InGaZnO4 (amorphous, quench rate = 3 K/ps), O atom (bonded to 1 Ga and 2 Zn; 3.97 Å from the defect) at an O vacancy holding two H (charge +2; as one H on metal and a hydroxyl; the missing O was bonded to 2 In and 1 Ga; nearest metals Ga at 1.9 Å, In at 2.0 Å, In at 2.3 Å, Ga at 3.3 Å and Zn at 3.6 Å); HSE06 on r²SCAN geometries (remark: such values missed their lab check; a learned potential made the glass); ¹⁷O quadrupole coupling constant (C_Q) 4.90 MHz